## K2HgBr4 (space group Fd-3m)
r2SCAN+rVV10 results
volume: 36 A^3/atom

## Sr₄CaO₅ (space group I4/m, tetragonal)
HSE06 results
calculated smallest direct gap: 4.98 eV
calculated density: 4.75 g/cm3

## zinc hydroxyfluoride (space group P3m1, trigonal), compare: structure
LDA against the same structure results
ΔE (LDA) relative to the lower-lying structure reported for this attempt: 53 meV/atom

## RbScBr₃ (space group P6₃/mmc, hexagonal)
r2SCAN+rVV10 results
calculated density: 4.03 g/cm3
atomization energy per atom: 3.78 eV atom⁻¹